compound  space group  system  method  result
IrSeF  P3m1  on the lattice of IrSF  HSE06+D3  calculated band gap 2.4 eV
tetragonal DyCd$_{3}$  I4/mmm  +1.2% uniaxial deformation along [110]  DFT (PBEsol)  mean transverse strain -0.448 %
orthorhombic Al$_{3}$BAs$_{3}$Sb  Amm2  -  HSE06 hybrid DFT  calculated band gap 1.4 eV
orthorhombic AgKO$_{2}$  Pmmm  under biaxial strain of -1% in the (001) plane  AM05  mean electron effective mass 0.72 electron masses